DFT results

Compound; Space group; Theory; Remark; Mixing energy relative to FePd₂Cu and FePd₂Pt in the I4/mmm structure [meV/atom]
PtCuPd₄Fe₂; Cmmm; optB86b-vdW; doubtful: it includes the strain energy of another functional's geometry; 4.683